DFT-r2SCAN predicts that an O atom (bonded to 1 In and 2 Ga; 3.82 Å from the defect) at interstitial H (charge -1; as H on metal; nearest metals In at 1.7 Å, Zn at 2.8 Å, Ga at 3.6 Å and Ga at 3.8 Å) in low-density a-InGaZnO4 (ρ = 4.75 g/cm³) (remark: such values missed their lab check; a learned potential made the glass; usually not the lowest form at this charge) has an oxygen-17 quadrupolar coupling C_Q of 3.98 MHz and a quadrupolar asymmetry of 0.34.